Computed values

Calculations on IrW [Pm-3m] (fixed WAg cell) with DFT-PBEsol yield a mean nearest-neighbor separation of 2.750 Å and an average nearest-neighbor distance at the 8-coordinate Ir site of 2.750 Å.
Calculations on Cr5Te8 [P-3m1] (+2% biaxial strain parallel to (0001), zero out-of-plane strain) with DFT-PBE yield a mean nearest-neighbor separation of 2.757 Å, a d_min(Cr–first shell) of 2.735 Å and a maximum first-shell Cr–neighbour separation r_max of 3.087 Å.